DFT results

r²SCAN on HSE06 geometries gives Ga on Zr's site next to Ge on Zr's site in monoclinic ZrO2 (space group P21/c) (charge 0, spin 1/2, about C1 symmetry, nucleus: Zr with 7 O at 2.02 to 2.37 Å, 2.37 Å from the atom with the most spin) (remark: a lower, rearranged state exists; the isotropic part is numerically unsure by about 3 MHz; the isotropic part lacks core polarization; in a test radical the isotropic part was over 25% off the all-electron value) an a_iso(⁹¹Zr) of -5.29 MHz.
DD-PBE0 on HSE06 geometries predicts that the tantalum-nitrogen pair (Ta_Hf–N_O) in HZO (space group Pc) (polar orthorhombic phase, Hf and Zr in alternate (001) planes, charge -1, spin 1/2, on the O site with 2 Hf and 2 Zr at a mean 2.19 Å, about C1 symmetry, nucleus: Zr with 6 O at 2.07 to 2.28 Å and 1 N at 2.09 Å, 3.42 Å from the atom with the most spin) (remark: hardly checked against measurements for such a metal; the isotropic part is numerically unsure by about 3 MHz; the isotropic part lacks core polarization) has an a_iso(⁹¹Zr) of -7.10 MHz.
r²SCAN on HSE06 geometries predicts that an oxygen divacancy (V_O–V_O) in zircon (ZrSiO4) (charge -1, spin 1/2, about C2 symmetry, nucleus: Zr with 6 O at 2.23 to 2.32 Å, with the most spin) (remark: hardly checked against measurements for such a metal; this charge is never the stable one; much of the isotropic part may be the PAW potential's error; the isotropic part is numerically unsure by about 3 MHz; the orbital term is left out, and may be large; the isotropic part lacks core polarization; in a test radical the isotropic part was over 25% off the all-electron value) has an a_iso(⁹¹Zr) of 121 MHz.
hybrid DFT (HSE06) predicts that the zirconium-sulfur pair (Zr_Al–S_N) in wurtzite aluminum nitride (space group P63mc) (charge +1, spin 1/2, about Cs symmetry, nucleus: Zr with 4 N at 2.04 to 2.42 Å and 1 S at 2.44 Å, part of the defect and with the most spin) (remark: hardly checked against measurements for such a metal; much of the isotropic part may be the PAW potential's error; the isotropic part is numerically unsure by about 3 MHz; the orbital term is left out, and may be large; the isotropic part lacks core polarization) has an a_iso(⁹¹Zr) of 86.5 MHz.
r²SCAN on HSE06 geometries predicts that Y on Al's site next to Zr on Al's site in α-Al2O3 (space group R-3c) (charge -1, spin 1, about C1 symmetry, nucleus: Zr with 6 O at 2.09 to 2.22 Å, part of the defect and with the most spin) (remark: hardly checked against measurements for such a metal; much of the isotropic part may be the PAW potential's error; the isotropic part is numerically unsure by about 3 MHz; the orbital term is left out, and may be large; the isotropic part lacks core polarization; in a test radical the isotropic part was over 25% off the all-electron value) has an a_iso(⁹¹Zr) of 52.8 MHz.
PBEsol on HSE06 geometries gives the zirconium-carbon pair (Zr_Si–C_O) in α-quartz silica (space group P3221) (charge +1, spin 1/2, about C1 symmetry, nucleus: Zr with 5 O at 1.89 to 2.58 Å and 1 C at 2.13 Å, part of the defect, 2.13 Å from the atom with the most spin) (remark: a lower, rearranged state exists; the isotropic part is numerically unsure by about 3 MHz; the isotropic part lacks core polarization) an a_iso(⁹¹Zr) of 24.1 MHz.